Calculated properties

full matrix elements in PBEsol, on HSE06's bands predicts that AgZn2AlO4 (space group I-42m) has a μe from full e–ph matrix elements of 160 cm2/V·s.